First-principles data

BiAsS₃(100) slab (Pna2₁) | DFT (r2SCAN) | surface energy σ: 0.15 J m-2
Ta₇AuBa₈O₁₆N₈(100) slab (P4mm) | DFT (r2SCAN) | surface energy σ: 1.01 J m-2
Ni16GeP5 (P-1), (010) surface, no spin | DFT (r2SCAN) | surface energy σ: 1.84 J m-2
Rh₂Y(112̄2) slab (P6₃/mmc) | r²SCAN+rVV10 | surface energy σ: 2.13 J m-2
TiSeS (P21/m), (001) surface | r²SCAN+D4 | surface energy σ: 0.14 J m-2
Cu₁₅Ge₄(110) slab (I4̄3d) | DFT (r2SCAN) | surface energy σ: 1.36 J m-2
CuMgLuAs₂(101̄2) slab (P3m1) | DFT (r2SCAN) | surface energy σ: 0.74 J m-2
In₂SiTe(110) slab (I4̄2d) | r²SCAN+rVV10 | surface energy σ: 0.64 J m-2
Hg₃Mg₈PbSe₁₂(011) slab (P1) | DFT (r2SCAN) | surface energy σ: 0.46 J m-2
Zn₃Pt₂La₃(021) slab (Cmcm) | DFT (r2SCAN) | surface energy σ: 0.95 J m-2
BaBiO₅N(131̄) slab (Cm) | r²SCAN+rVV10 | surface energy σ: 0.51 J m-2
Zr₉O₂N₄(112̄1) slab (P3̄c1) | DFT-PBEsol | surface energy σ: 2.37 J m-2
ZnHg₇Cs₁₆I₈Br₂₄(100) slab (Cm) | DFT (r2SCAN) | surface energy σ: 0.09 J m-2
Cd₇Cu₁₆GeSi₈Se₂₄S₈(001) slab (Cm) | DFT (r2SCAN) (remark: may be polar) | surface energy σ: 0.44 J m-2
Cd₃Mg₁₂CaTe₁₆(211) slab (I4̄3m) | DFT (r2SCAN) | surface energy σ: 0.53 J m-2
CaPbB₂O₆(011̄2) slab (R3̄) | DFT (r2SCAN) | surface energy σ: 0.83 J m-2
Ni₂La₂O₅(011) slab (C2/c) | DFT (r2SCAN) (remark: perhaps lowered by a distortion) | surface energy σ: 1.24 J m-2
Cu₃IrY₄(001) slab (Pmm2) | DFT (r2SCAN) | surface energy σ: 0.93 J m-2
Ag4In3Sb(SeO4)8 (C2/m), (20-1) surface | DFT (r2SCAN) (remark: may be polar) | surface energy σ: 0.66 J m-2
Sn₁₆SbB₇F₅₆(001) slab (Cm) | r²SCAN+rVV10 | surface energy σ: 0.15 J m-2
In₂CuAsTe₂(116) slab (I4̄m2) | r²SCAN+rVV10 | surface energy σ: 0.54 J m-2
Al₂₀InGd₁₁O₄₈(011) slab (F222) | DFT (r2SCAN) (remark: may be polar) | surface energy σ: 2.36 J m-2
Al₃Fe₁₄Dy₂(112̄0) slab (R3̄m) | DFT (r2SCAN) | surface energy σ: 1.87 J m-2
Hg₃TeS₂(331̄) slab (Cc) | DFT (r2SCAN) | surface energy σ: 0.20 J m-2
NbTiN₂(101̄1) slab (P6₃/mmc) | DFT (r2SCAN) | surface energy σ: 2.05 J m-2
BABF(101̄2) slab (P6̄2c) | r²SCAN+rVV10 | surface energy σ: 0.93 J m-2
CaSr₂TeO₆(001) slab (P2₁/c) | DFT (r2SCAN) | surface energy σ: 1.24 J m-2
Ga₂Co₃(111) slab (P4/mmm) | DFT (r2SCAN) | surface energy σ: 1.83 J m-2
WSe₇F₄₈(022̄1) slab (R3̄) | r²SCAN+rVV10 | surface energy σ: 0.12 J m-2
RbBiS2 (R-3m), (10-14) surface | r²SCAN+rVV10 | surface energy σ: 0.32 J m-2
Cu₄Sr₃Ge₄(001) slab (Immm) | DFT (r2SCAN) | surface energy σ: 0.76 J m-2
GaPtU(101̄0) slab (P6̄2m) | DFT (r2SCAN) | surface energy σ: 1.48 J m-2